First-principles data

Q: What does r²SCAN give for the (100) surface of Ga2Ge2O7 [P21/c]?
A: The E_vac − E_VBM is 8.7 eV.